Calculated properties

Q: What does LAK on r²SCAN geometries give for an O atom (bonded to 2 In, 1 Ga and 1 Zn at 1.81 to 2.30 Å) in non-crystalline InGaZnO4 (defect-free, quenched sample 8) (remark: such values missed their lab check; a learned potential made the glass; the sign means little, as η is near 1)?
A: The oxygen-17 quadrupolar coupling C_Q is -2.97 MHz.

Q: What does LAK on r²SCAN geometries give for an O atom (bonded to 4 In; 2.67 Å from the defect) at interstitial H (charge -1; as H on metal; nearest metals In at 1.9 Å, In at 2.1 Å, In at 2.9 Å, In at 3.2 Å and In at 3.7 Å) in amorphous In-Ga-Zn-O (In:Ga:Zn = 3:1:1) (remark: such values missed their lab check; a learned potential made the glass; usually not the lowest form at this charge; includes a lasting rearrangement of the glass)?
A: The oxygen-17 quadrupolar coupling C_Q is -0.98 MHz.

Q: What does r2SCAN give for an O atom (bonded to 1 In, 2 Ga and 1 Zn; to 2 Ga and 1 Zn without the defect; 3.07 Å from the defect) at an O vacancy (charge +2; the missing O was bonded to 2 In, 1 Ga and 1 Zn; nearest metals Zn at 2.0 Å, In at 2.3 Å, In at 2.4 Å, Ga at 2.5 Å and Ga at 2.7 Å) in amorphous In-Ga-Zn-O (In:Ga:Zn = 4:2:3) (remark: such values missed their lab check; a learned potential made the glass)?
A: The oxygen-17 quadrupolar coupling C_Q is 4.71 MHz and the electric-field-gradient (EFG) asymmetry η is 0.86.

Task: estimate the r2SCAN result for an O atom (of a hydroxyl; neighbours Ga at 1.90 Å (which has 4 O), Zn at 1.99 Å (4 O); H at 0.966 Å; 0.97 Å from the defect) at interstitial H (charge +1; as a hydroxyl; nearest metals Ga at 2.4 Å, Zn at 2.5 Å, Zn at 2.6 Å, Zn at 3.1 Å and Ga at 3.2 Å) in amorphous In-Ga-Zn-O (In:Ga:Zn = 5:1:3) (remark: such values missed their lab check; a learned potential made the glass; includes a lasting rearrangement of the glass; the sign means little, as η is near 1).
Answer: oxygen-17 quadrupolar coupling C_Q 7.10 MHz and electric-field-gradient (EFG) asymmetry η 0.97